When bis(ethylcyclopentadienyl)ruthenium adsorbed on a full inhibitor layer of bis(dimethylamino)dimethylsilane (bound by SiMe2(NMe2)2 + H* → SiC4H12N* + C2H7N; 1.4 per nm²) on Cu2O(100) with 5.6 bridging OH per nm² (a model of copper's native oxide) (1.43 nm² cell) is calculated with r²SCAN+rVV10 (remark: not checked against measurements), the non-dissociative adsorption energy (negative if bound) is -0.86 eV.

When a surface Si atom (bonded to 4 Ni and Si, and to F of the adsorbate; 0.1 Å above the adsorbate-free surface's top heavy atom) beside reacted SiF4 (split into F3Si (on Si) and F (on Si)) on clean NiSi(010) (Pnma setting, b the shortest axis) (areal coverage of 0.89 per square nanometer) is calculated with PBEsol ΔSCF on r²SCAN+rVV10 geometries (remark: its lab check passed, but had no case like this; the thin slab distorts; the surface is metastable, as it has a lower form; other products may be lower), the Si 2p3/2 binding energy (referenced to the Fermi level, calibrated to one measured line) is 100.20 eV and the EB(Si 2p3/2) − EB(substrate Si 2p3/2) is 0.44 eV.

When (1,3-cyclohexadiene)(p-cymene)ruthenium adsorbed on pristine W(110) (1.13 nm² of surface per supercell) is calculated with r²SCAN+rVV10 (remark: crowded by its periodic images; the adsorbed molecule has a nearly broken bond), the closest Ru···W contact, Ru of the molecule to W of the surface is 2.52 Å, the closest C···W contact, C of the molecule to W of the surface is 2.21 Å, the closest H···W contact, H of the molecule to W of the surface is 2.00 Å, the largest Ru-C bond stretch on adsorption is 72 % and the net Bader charge of the adsorbed molecule is -2.00 e.

When Co_Si at the Σ3 (112)[11̄0] STGB in fluorite-structured CoSi₂ (interface area per antisite atom A = 1.04 nm²) is calculated with r2SCAN meta-GGA (remark: not checked against measurements; the fracture surfaces are metastable), the Rice-Wang Δ(2γ_int) per antisite atom, negative if embrittling, with the antisite atom at its most stable site on either fracture surface is -0.76 eV, the change in the ideal work of separation per unit area, antisite at its energetically preferred site on either fracture surface is -0.12 J/m2 and the surface segregation energy of an antisite defect in bulk CoSi₂, most stable site on either fracture surface, negative if bound is -1.55 eV.

We ran r2SCAN meta-GGA on a Ga atom (bonded to 5 O at 1.87 to 2.05 Å) in a-InGaZnO₄ (cooling rate 3 K/ps) (sample 8, generated by quenching, no defect introduced) (remark: such values missed their lab check; a learned potential made the glass) and found that its gallium-71 quadrupolar coupling C_Q is 10.3 MHz and its asymmetry parameter η of the electric field gradient tensor is 0.80.

We ran transition-state theory on rev-vdW-DF2//r²SCAN+rVV10 (no better than guessing on published processes) on the initial uptake of MoCl5 after the inhibitor p-toluidine (100 Pa; a full layer wherever it stays) on bare Mo(110) versus amorphous SiO2 with 4.1 OH per nm² (precursor at 10 Pa) (remark: this method missed its lab check on sticking probabilities; first steps on ideal surfaces, not a film's selectivity; one patch of a glass that a learned potential made; the limits are for a further step that takes 1 s or no time; the slab has a lower form; this approach missed its lab check on selectivity; uptake on Mo(110) may be too high; uptake on SiO2 may be too low) and found that its lower bound on the orders of magnitude by which uptake is faster on Mo(110) than on SiO₂ at 550 °C is 1.3 and its upper bound of log_10(r_Mo(110)/r_SiO₂), r = uptake rate, at 550 °C is 2.8.

When the gas-phase reaction ZrCp2Me2 + HF → ZrCpMe2F + CpH is calculated with CCSD(T)//PBE0-D3(BJ) (remark: not checked against measurements; the barrier from the reactants' complex may be much higher), the ΔH^‡ at 298 K for one step, referenced to isolated reactants is 79.8 kJ mol⁻¹.

We ran DFT (PBEsol) on TiO₂ in the rutile structure with Ti partially replaced by Al and Ta (1 and 1, respectively, in 8 formula units) (single-domain (101) thin film coherent with MoO₂, at 0 K and constant strain, energetically preferred among sampled configurations, P1 structure, axes of the rutile parent cell) (remark: the same calculation in r2SCAN+rVV10 missed its lab check; for one orientation of the dopants; undoped rutile TiO2 comes out much too soft) and found that its Tr(ε_static)/3 is 130, its zero-frequency dielectric constant for E ⊥ film plane is 123, its static relative permittivity along the a axis is 132, its b-axis static k value is 154 and its static dielectric tensor component εcc is 102.

As measured, Ta2Si (I4/mcm) has a formation enthalpy of -126.4 kJ/mol (tetragonal). We ran r²SCAN+rVV10//rev-vdW-DF2 on Ta2Si in I4/mcm and found that its E_f is -0.62 eV atom⁻¹.

We ran HISS on a Si dangling bond (backed by two Si and one O) near the interface of ZrO2/SiO2 on Si(001) (0.6 Å into the Si from interface 1, the upper (001) face of Si against SiO2) (remark: one site in one model; the same calculation in HSE06 failed its lab check) and found that its spacing of the (q/q−1) and (q+1/q) charge transition levels, U_eff = ε(q/q−1) − ε(q+1/q), at q = 0 is 1.18 eV.

When the (325̄2) twin-matrix interface in HCP hafnium is calculated with r2SCAN meta-GGA (remark: this method missed its lab check; a lower structure may exist; may depend on the cell's size), the γGB is 0.942 J/m2 and the Vxs/A is 0.02 Å.

When the etch step (*O)3Si(CH3) + HF(g) + H2O(g) → (*O)2SiF(CH3) + *OH + H2O(g) (HF breaking the Si-O back bond, with H2O as the proton's relay) on α-cristobalite SiO₂(101) slab terminated by 4.9 single Si–OH groups per nm² of surface (simulation box with 1.63 nm² in-plane area) is calculated with RPBE//r²SCAN+rVV10 (remark: r2SCAN+rVV10 missed its lab check on barriers; a better way to the gas may need less), the maximum energy increase from any state to any later state along the reaction path, counting desorption is 2.01 eV.

When the reaction RhF6(g) + 3 [AlH(CH3)2]2(g) → Rh(s) + 1/2 Al(CH3)3(g) + 5 Al(CH3)2F(g) + 1/2 Al(CH3)F2(g) + 3 H2(g) is calculated with optB88-vdW//rev-vdW-DF2 (remark: this method missed its lab check, putting depositions too far uphill), the electronic energy of reaction is -13.83 eV, the thermodynamic driving force as ΔG of reaction at 200 °C, each gas at 1 bar is -17.82 eV, the thermodynamic driving force as ΔG of reaction at 300 °C, each gas at 1 bar is -18.59 eV and the thermodynamic driving force as ΔG of reaction at 400 °C, each gas at 1 bar is -19.37 eV.

We ran transition-state theory on r²SCAN+rVV10 on the reaction RuO4 → RuO4* (between the inhibitors) at a full inhibitor layer of benzenethiol (bound by PhSH → C6H5S* + ½ H2; 5.4 per nm²), less one molecule per cell, on pristine Cu(111) (1.48 nm² slab cell, gas phase at 10 Pa) (remark: not checked against measurements; from a constrained structure, not a true saddle; the inhibitors move aside, over an unknown barrier; the top may be a constrained point on the way into the layer; with estimated vibrations) and found that its lg(k_rev/s⁻¹), T = 250 °C is -11.6 and its log10 of the reaction probability at 250 °C is -2.3.

When the reaction 1/2 N2(g) → N(surface) on N/Ru(0001) with 11.9 N atoms nm⁻² adsorbed on the originally clean surface (periodic surface cell, 0.76 nm² in area) is calculated with RPBE//r²SCAN+rVV10 (remark: r2SCAN+rVV10 missed its lab check; a rebuilt layer, which a real surface needn't reach), the mean reaction energy between zero coverage and this coverage is 0.19 eV and the mean differential reaction energy over the coverage step from 7.9 per nm² to this coverage is 0.99 eV.

We ran DFT (PBEsol) on oxygen on the arsenic site in cubic GaAs (relaxed off-site O configuration, -1 charge state) (remark: from a small supercell, whose images affect the defect strongly; rough, as an atom is too loosely held to be harmonic) and found that its on-site force constant of O along the softest direction is 1.7 eV/Å², its middle eigenvalue of the on-site force-constant matrix of O is 9.9 eV/Å² and its maximum principal value of the onsite force-constant tensor Φii of the oxygen atom is 15.0 eV/Å².